Calculated properties

[transition-state theory on optB88-vdW//r2SCAN+rVV10] clean (100)-oriented TiN surface, reaction [C6H6N]* + Ru(chd)(CO)3 → [C6H6N]Ru(chd)(CO)2* + CO (Ru(chd)(CO)3 = tricarbonyl(1,3-cyclohexadiene)ruthenium) at a full inhibitor layer of aniline (bound by aniline → C6H6N* + ½ H2; 4.5 per nm²), less one molecule per cell,, 1.78 nm² slab cell, gas phase at 10 Pa (remark: not checked against measurements; a spectator ligand has slipped on or left its metal; an unconfirmed saddle; with estimated vibrations): decadic logarithm of the rate coefficient in s⁻¹ for reaction out of the adsorbed state at 250 °C = -9.1
[ωB97M-V//r2SCAN+rVV10] amorphous SiO2 dried to 1.4 free OH per nm², with strained Si atoms exposed, reaction Ru(EtCp)2 → RuC14H17* + H* (Ru(EtCp)2 = bis(ethylcyclopentadienyl)ruthenium) at a full inhibitor layer of (dimethylamino)trimethylsilane (bound by SiMe3(NMe2) → SiC3H9* + C2H6N*; 0.7 per nm²), lateral cell area: 1.45 nm² (remark: not checked against measurements; an unconfirmed saddle; one patch of a glass that a learned potential made; the slab has a lower form): ΔE‡ relative to the separated reactants = 1.09 eV, ETS − EIS, with the adsorbed state as initial state (IS) = 2.23 eV
[transition-state theory on rev-vdW-DF2//r2SCAN+rVV10] O-precovered Ru(0001) (θ = 0.25 ML, hcp hollows, 2×2 structure), reaction Ru(tmm)(CO)3 → Ru(tmm)(CO)2* + CO* (Ru(tmm)(CO)3 = tricarbonyl(trimethylenemethane)ruthenium) at a full inhibitor layer of aniline (bound by aniline → C6H6N* + ½ H2; 4.0 per nm²), less one molecule per cell,, 1.76 nm² slab cell, gas phase at 10 Pa (remark: not checked against measurements; a higher saddle may lie on the way; from a constrained structure, not a true saddle; the top may be a constrained point on the way into the layer; with estimated vibrations): activation energy for reaction out of the adsorbed state from the Arrhenius equation at 250 °C = 0.58 eV, decadic logarithm of the rate coefficient in s⁻¹ for reaction out of the adsorbed state at 250 °C = 4.4, decadic logarithm of the reverse reaction rate constant, k in s⁻¹, at 250 °C = 7.3, log10 of the forward rate per site in s⁻¹ at 250 °C, ignoring the reverse reaction = -2.2
[transition-state theory on optB88-vdW//r2SCAN+rVV10] disordered RuO2 layer on Ru(0001), with 3.8 OH per nm² (a model of ruthenium's native oxide), reaction [C4H9S]* + HfCl4 → Cl* + [C4H9S]HfCl3 at a full inhibitor layer of butanethiol (bound by BuSH + OH* → C4H9S* + H2O; 3.8 per nm²), 1.57 nm² slab cell, gas phase at 10 Pa (remark: not checked against measurements; from a constrained structure, not a true saddle; its electronic state is in doubt; one patch of a glass that a learned potential made; the separated products may be too high; with estimated vibrations): common logarithm of the net per-site reaction rate in s⁻¹ at 150 °C, competition from other reactions ignored = -11.6, common logarithm of the net per-site reaction rate in s⁻¹ at 250 °C, competition from other reactions ignored = -7.9, common logarithm of the net per-site reaction rate in s⁻¹ at 350 °C, competition from other reactions ignored = -5.6
[transition-state theory on ωB97M-V//r2SCAN+rVV10] a-HfO2 (6.7 OH/nm²), reaction [C6H6O3P]* + HfCl4 → Cl* + [C6H6O3P]HfCl3* at a full inhibitor layer of phenylphosphonic acid (bound by PhPO3H2 + OH* → PC6H5O3* + H* + H2O; 3.3 per nm²), 1.19 nm² slab cell, gas phase at 10 Pa (remark: not checked against measurements; from a constrained structure, not a true saddle; one patch of a glass that a learned potential made; the top may be a constrained point on the way into the layer; the top of the way in, as none of the reaction's own was located; with estimated vibrations): activation energy for reaction out of the adsorbed state from the Arrhenius equation at 250 °C = 0.84 eV, decadic logarithm of the rate coefficient in s⁻¹ for reaction out of the adsorbed state at 250 °C = 5.4, log10 of the forward rate per site in s⁻¹ at 250 °C, ignoring the reverse reaction = 3.8
[transition-state theory on r2SCAN+rVV10] bare Cu(111) surface, reaction Hf(NMe2)4 → C8H23HfN4* + H* (by C-H scission; Hf(NMe2)4 = tetrakis(dimethylamido)hafnium) at a full inhibitor layer of 1,3-diisopropylimidazol-2-ylidene (bound by IiPr → IiPr*; 1.3 per nm²), 1.48 nm² slab cell, gas phase at 10 Pa (remark: not checked against measurements; with estimated vibrations): activation energy for reaction out of the adsorbed state from the Arrhenius equation at 250 °C = 1.38 eV, log₁₀ of the Arrhenius prefactor for the surface reaction starting from the adsorbed state, in s⁻¹, at 250 °C = 9.9, decadic logarithm of the rate coefficient in s⁻¹ for reaction out of the adsorbed state at 250 °C = -3.4, decadic logarithm of the reverse reaction rate constant, k in s⁻¹, at 250 °C = 9.6, log10 of the reactive sticking probability at 250 °C = -14.8
[transition-state theory on rev-vdW-DF2//r2SCAN+rVV10] bare W(110) surface, reaction Hf(NMe2)4 → C8H23HfN4* + H* (by C-H scission; Hf(NMe2)4 = tetrakis(dimethylamido)hafnium) at a full inhibitor layer of phenol (bound by phenol → C6H5O* + ½ H2; 2.7 per nm²), less one molecule per cell,, 1.48 nm² slab cell, gas phase at 10 Pa (remark: not checked against measurements; an unconfirmed saddle; its electronic state is in doubt; with estimated vibrations): activation energy for reaction out of the adsorbed state from the Arrhenius equation at 250 °C = 0.45 eV, decadic logarithm of the rate coefficient in s⁻¹ for reaction out of the adsorbed state at 250 °C = 4.2, decadic logarithm of the reverse reaction rate constant, k in s⁻¹, at 250 °C = 3.3, log10 of the reactive sticking probability at 250 °C = -7.6
[transition-state theory on HSE06-D3(BJ)//r2SCAN+rVV10] (NH2 + H)/Si(100)-(2×1) (1 NH2 and 1 H per dimer, all NH2 on the same side of the row), reaction [C4H9S]* + MoO2Cl2 → Cl* + [C4H9S]MoO2Cl at a full inhibitor layer of butanethiol (bound by BuSH + NH2* → C4H9S* + NH3; 3.4 per nm²), less one molecule per cell,, 1.18 nm² slab cell, gas phase at 10 Pa (remark: not checked against measurements; with estimated vibrations): decadic logarithm of the rate coefficient in s⁻¹ for reaction out of the adsorbed state at 400 °C = 0.7
[rev-vdW-DF2//r2SCAN+rVV10] amorphous Al2O3 surface with 7.2 F atoms per nm², HfCl4 adsorbed on a full inhibitor layer of (dimethylamino)trimethylsilane (bound by SiMe3(NMe2) → SiMe3(NMe2)*; 0.9 per nm²), lateral cell area: 1.11 nm² (remark: not checked against measurements; includes a rearrangement of the surface; one patch of a glass that a learned potential made; the slab has a lower form): ΔE_ads for the molecularly adsorbed state (negative = stable) = -1.14 eV
[rev-vdW-DF2//r2SCAN+rVV10] O-precovered Mo(110) (θ = 0.5 ML, threefold hollows, 2×1 structure), MoO2Cl2 adsorbed on a full inhibitor layer of aniline (bound by aniline → C6H6N* + ½ H2; 3.9 per nm²), lateral cell area: 1.82 nm² (remark: not checked against measurements): ΔE_ads for the molecularly adsorbed state (negative = stable) = -0.45 eV